DD-r2SCAN + one-dimensional multiphonon theory with HSE06 coupling predicts that a complex of a Cl interstitial and C on a lattice site in diamond cubic silicon (overall spin moment 1 μB when the defect charge is 0, 0 μB when it is -1, metastable arrangement when it is 0) (remark: it has rearranged away from the named sites; such values missed their lab check badly, and real capture can be far faster) has a direct non-radiative multiphonon capture cross-section for electrons at 300 K, defect initially in charge state 0 of 9.1e-16 cm². HSE06 + one-dimensional multiphonon theory predicts that a complex of a S-on-N substitution and a Ca-on-Ga substitution in wurtzite gallium(III) nitride (total magnetic moment 1 μB for q = +1 and 0 μB for q = 0) (remark: the carrier changes its orbital on the way; from an extrapolated curve; such values missed their lab check badly, and real capture can be far faster) has a σ<sub>p</sub> (direct multiphonon, 300 K, q = 0) of 1.2e-14 cm², a σ<sub>p</sub> (direct multiphonon, 150 K, q = 0) of 1.7e-14 cm², a σ<sub>p</sub> (direct multiphonon, 450 K, q = 0) of 9.5e-15 cm², a direct multiphonon hole capture coefficient at 300 K for the defect in charge state 0 of 1.2e-07 cm³/s and an apparent activation energy E<sub>σ</sub> for hole capture at charge 0, from the cross-section near 300 K of -0.01 eV. r2SCAN + one-dimensional multiphonon theory with HSE06 coupling gives a complex of a H interstitial and a S-on-O substitution in monoclinic hafnia (P2<sub>1</sub>/c) (O site in a shell of 3 Hf, mean radius 2.08 Å, charge states 0 and -1 with net moments of 1 μB and 0 μB respectively) (remark: one charge is never the lowest (negative U); depends on where the coupling is taken; such values missed their lab check badly, and real capture can be far faster) a direct non-radiative multiphonon capture cross-section for electrons at 300 K, defect initially in charge state 0 of 2e-15 cm². DD-r2SCAN + one-dimensional multiphonon theory with HSE06 coupling predicts that an Al-on-Sc substitution in C-type scandia (on Sc bonded to 6 O at 2.12 Å on average, magnetization 1 μB per cell at charge +1 and 0 μB per cell at charge 0, not the lowest-energy form at charge 0) (remark: from an extrapolated curve; near or past the s-wave limit, so it only shows fast capture; such values missed their lab check badly, and real capture can be far faster) has a σ<sub>p</sub> (direct multiphonon, 300 K, q = 0) of 1.4e-14 cm². r2SCAN + one-dimensional multiphonon theory with HSE06 coupling gives C on O's site in monoclinic ZrO2 (P21/c) (on the O site with 4 Zr neighbours at a mean 2.21 Å, net spin 0 μB at charge 0 and 1 μB at charge -1, in a metastable form at charge 0) (remark: one charge is never the lowest (negative U); a lower electronic state was found; one vibration describes it poorly; from an extrapolated curve; such values missed their lab check badly, and real capture can be far faster) a direct non-radiative multiphonon capture cross-section for electrons at 300 K, defect initially in charge state 0 of 5.4e-17 cm². DD-r2SCAN + one-dimensional multiphonon theory with HSE06 coupling gives C on O's site in hexagonal La2O3 (P-3m1) (net spin 0 μB at charge +6 and 1 μB at charge +5, in a metastable form at charge +5) (remark: it has rearranged away from the named sites; one charge is never the lowest (negative U); an unsure charge correction; one vibration describes it poorly; from an extrapolated curve; other routes probably dominate; such values missed their lab check badly, and real capture can be far faster) a direct non-radiative multiphonon capture cross-section for electrons at 300 K, defect initially in charge state +6 of 3e-20 cm². HISS + one-dimensional multiphonon theory with HSE06 coupling predicts that an Ag-on-In substitution in bixbyite indium(III) oxide (Ia-3) (on In bonded to 6 O at 2.18 Å on average, magnetization 1 μB per cell at charge +1 and 0 μB per cell at charge 0, not the lowest-energy form at charge 0) (remark: the host also self-traps holes; such values missed their lab check badly, and real capture can be far faster) has a σ<sub>p</sub> (direct multiphonon, 300 K, q = 0) of 1.9e-15 cm². HSE06 + one-dimensional multiphonon theory gives an Au-on-Al substitution in α-aluminum oxide (R-3c) (total magnetic moment 1 μB for q = -1 and 0 μB for q = -2) (remark: such values missed their lab check badly, and real capture can be far faster) a direct non-radiative multiphonon capture cross-section for electrons at 300 K, defect initially in charge state -1 of 4.2e-24 cm², a direct non-radiative multiphonon capture cross-section for electrons at 450 K, defect initially in charge state -1 of 9.3e-23 cm², an electron capture coefficient C<sub>n</sub> at 300 K by direct multiphonon capture, initial charge state -1 of 8e-17 cm³/s and an activation energy of the electron capture cross-section near 300 K, charge state -1 of 0.18 eV. DD-r2SCAN + one-dimensional multiphonon theory with HSE06 coupling predicts that a Mo-on-Ti substitution in tetragonal STO (total magnetic moment 0 μB for q = +2 and 1 μB for q = +1) (remark: the carrier changes its orbital on the way; depends on the cell's size; may include a distortion of the host itself; depends on where the coupling is taken; such values missed their lab check badly, and real capture can be far faster) has a σ<sub>p</sub> (direct multiphonon, 300 K, q = +1) of 4.9e-23 cm². HISS + one-dimensional multiphonon theory with HSE06 coupling gives a vacancy on the Hf sublattice in ordered Hf<sub>0.5</sub>Zr<sub>0.5</sub>O<sub>2</sub> (Pc) (total magnetic moment 1 μB for q = -1 and 0 μB for q = -2) (remark: the host also self-traps holes; from an extrapolated curve; near or past the s-wave limit, so it only shows fast capture; such values missed their lab check badly, and real capture can be far faster) a σ<sub>p</sub> (direct multiphonon, 300 K, q = -2) of 8.8e-15 cm². DD-r2SCAN + one-dimensional multiphonon theory with HSE06 coupling predicts that a complex of a vacancy on the N sublattice and a Be-on-Al substitution in wurtzite aluminum nitride (total magnetic moment 0 μB for q = +2 and 1 μB for q = +1) (remark: such values missed their lab check badly, and real capture can be far faster) has a σ<sub>p</sub> (direct multiphonon, 300 K, q = +1) of 5.6e-21 cm². DD-r2SCAN + one-dimensional multiphonon theory with HSE06 coupling gives a complex of a H interstitial and a Zr-on-Si substitution in alpha-quartz silicon dioxide (overall spin moment 1 μB when the defect charge is 0, 0 μB when it is -1, metastable arrangement when it is 0) (remark: one charge is never the lowest (negative U); one vibration describes it poorly; depends on where the coupling is taken; such values missed their lab check badly, and real capture can be far faster) a direct non-radiative multiphonon capture cross-section for electrons at 300 K, defect initially in charge state 0 of 1e-17 cm². HSE06 + one-dimensional multiphonon theory gives a Zn-on-Ge substitution in rutile germania (total magnetic moment 3 μB for q = +1 and 2 μB for q = 0) (remark: other routes probably dominate; such values missed their lab check badly, and real capture can be far faster) a σ<sub>p</sub> (direct multiphonon, 300 K, q = 0) of 4.1e-23 cm², a σ<sub>p</sub> (direct multiphonon, 150 K, q = 0) of 2.3e-23 cm², a σ<sub>p</sub> (direct multiphonon, 450 K, q = 0) of 7.4e-23 cm², a direct multiphonon hole capture coefficient at 300 K for the defect in charge state 0 of 4.2e-16 cm³/s and an apparent activation energy E<sub>σ</sub> for hole capture at charge 0, from the cross-section near 300 K of 0.04 eV. DD-r2SCAN + one-dimensional multiphonon theory with HSE06 coupling predicts that a complex of an O-on-C substitution and a N-on-C substitution in 4H-silicon carbide (h and k C sites, moment 0 μB for q = +1 and 1 μB for q = 0, metastable structure for q = +1) (remark: one charge is never the lowest (negative U); the carrier changes its orbital on the way; from an extrapolated curve; other routes probably dominate; such values missed their lab check badly, and real capture can be far faster) has a direct non-radiative multiphonon capture cross-section for electrons at 300 K, defect initially in charge state +1 of 4.6e-14 cm². DD-r2SCAN + one-dimensional multiphonon theory with HSE06 coupling gives an Os-on-Ti substitution in rutile titania (total magnetic moment 1 μB for q = +3 and 2 μB for q = +2) (remark: depends on the cell's size; the host also self-traps holes; depends on where the coupling is taken; such values missed their lab check badly, and real capture can be far faster) a σ<sub>p</sub> (direct multiphonon, 300 K, q = +2) of 7.8e-16 cm². DD-r2SCAN + one-dimensional multiphonon theory with HSE06 coupling predicts that a complex of a Sn-on-In substitution and a N-on-O substitution in monoclinic InGaZnO<sub>4</sub> (IGZO) (P2/m) (cation-ordered cell, In site with 6 O neighbours (mean In–O 2.19 Å), O site with 1 Ga + 3 In neighbours (mean 2.15 Å), total moment 1 μB at q = +1 and 0 μB at q = 0) (remark: the pair isn't bound at some charges; such values missed their lab check badly, and real capture can be far faster) has a σ<sub>p</sub> (direct multiphonon, 300 K, q = 0) of 5.6e-16 cm². HISS + one-dimensional multiphonon theory with HSE06 coupling gives a Na-on-Ga substitution in β-gallium(III) oxide (Ga site in a shell of 6 O, mean radius 2.00 Å, charge states +1 and 0 with net moments of 1 μB and 0 μB respectively) (remark: the host also self-traps holes; from an extrapolated curve; near or past the s-wave limit, so it only shows fast capture; such values missed their lab check badly, and real capture can be far faster) a σ<sub>p</sub> (direct multiphonon, 300 K, q = 0) of 2.1e-14 cm². HISS + one-dimensional multiphonon theory with HSE06 coupling predicts that B on Mg's site in MgO (Fm-3m) (net spin 0 μB at charge +1 and 1 μB at charge 0) (remark: from an extrapolated curve; near or past the s-wave limit, so it only shows fast capture; such values missed their lab check badly, and real capture can be far faster) has a direct non-radiative multiphonon capture cross-section for electrons at 300 K, defect initially in charge state +1 of 5.6e-13 cm². r2SCAN + one-dimensional multiphonon theory with HSE06 coupling predicts that a complex of a vacancy on the As sublattice and a Zn-on-Ga substitution in cubic gallium(III) arsenide (total magnetic moment 0 μB for q = +2 and 1 μB for q = +1) (remark: one charge is never the lowest (negative U); such values missed their lab check badly, and real capture can be far faster) has a σ<sub>p</sub> (direct multiphonon, 300 K, q = +1) of 1.2e-16 cm². HSE06 + one-dimensional multiphonon theory gives a Rh-on-Sn substitution in cassiterite (stannic oxide) (total magnetic moment 1 μB for q = 0 and 0 μB for q = -1) (remark: other routes probably dominate; such values missed their lab check badly, and real capture can be far faster) a direct non-radiative multiphonon capture cross-section for electrons at 300 K, defect initially in charge state 0 of 5.8e-19 cm², a direct non-radiative multiphonon capture cross-section for electrons at 150 K, defect initially in charge state 0 of 8.7e-19 cm², a direct non-radiative multiphonon capture cross-section for electrons at 450 K, defect initially in charge state 0 of 4.3e-19 cm², an electron capture coefficient C<sub>n</sub> at 300 K by direct multiphonon capture, initial charge state 0 of 1.4e-11 cm³/s, an activation energy of the electron capture cross-section near 300 K, charge state 0 of -0.02 eV and a σ<sub>p</sub> (direct multiphonon, 300 K, q = -1) of 1.8e-19 cm². HISS + one-dimensional multiphonon theory with HSE06 coupling predicts that a complex of a H interstitial and an O-on-N substitution in beta-silicon nitride (on N bonded to 3 Si at 1.73 Å on average, magnetization 1 μB per cell at charge -1 and 0 μB per cell at charge -2, not the lowest-energy form at charge -2) (remark: one charge is never the lowest (negative U); a lower electronic state was found; the pair isn't bound at some charges; such values missed their lab check badly, and real capture can be far faster) has a direct non-radiative multiphonon capture cross-section for electrons at 300 K, defect initially in charge state -1 of 2.2e-21 cm². HSE06 + one-dimensional multiphonon theory predicts that a Tc-on-Zn substitution in wurtzite zinc(II) oxide (P6<sub>3</sub>mc) (overall spin moment 3 μB when the defect charge is +2, 4 μB when it is +1, metastable arrangement when it is +2) (remark: from an extrapolated curve; such values missed their lab check badly, and real capture can be far faster) has a direct non-radiative multiphonon capture cross-section for electrons at 300 K, defect initially in charge state +2 of 2e-14 cm², a direct non-radiative multiphonon capture cross-section for electrons at 150 K, defect initially in charge state +2 of 1.6e-14 cm², a direct non-radiative multiphonon capture cross-section for electrons at 450 K, defect initially in charge state +2 of 2.2e-14 cm², an electron capture coefficient C<sub>n</sub> at 300 K by direct multiphonon capture, initial charge state +2 of 4.8e-07 cm³/s and an activation energy of the electron capture cross-section near 300 K, charge state +2 of 0.01 eV. r2SCAN + one-dimensional multiphonon theory with HSE06 coupling predicts that Cr on Ga's site in zinc-blende GaSb (F-43m) (net spin 3 μB at charge 0 and 4 μB at charge -1) (remark: may be a broken-symmetry spin state; from an extrapolated curve; such values missed their lab check badly, and real capture can be far faster) has a σ<sub>p</sub> (direct multiphonon, 300 K, q = -1) of 4.3e-16 cm². HISS + one-dimensional multiphonon theory with HSE06 coupling predicts that a vacancy on the B sublattice in h-boron nitride (P6<sub>3</sub>/mmc) (total magnetic moment 1 μB for q = 0 and 2 μB for q = -1) (remark: may be a broken-symmetry spin state; other routes probably dominate; such values missed their lab check badly, and real capture can be far faster) has a σ<sub>p</sub> (direct multiphonon, 300 K, q = -1) of 3.3e-24 cm².